First-principles data

compound	symmetry	theory	result
beta-WLa2O6	P212121	r2SCAN	hydrostatic charge constant (d_h) 0.0 pC/N; maximum shear piezoelectric coefficient 10.6 pC/N
GaScO3	P63cm	r2SCAN	hydrostatic charge constant (d_h) 0.8 pC/N; lowest principal piezoelectric d coefficient (E ∥ polar axis) -0.84 pC/N; maximum shear piezoelectric coefficient 2.7 pC/N; maximum thickness-shear electromechanical coupling coefficient k² 0.5 %